DFT results

| compound | space group | functional | ΔH$_{f}$ [eV per atom] |
|---|---|---|---|
| Y$_{2}$ZnC | P6$_{3}$/mmc | PET-OMat-S (machine-learned potential) | -0.3 |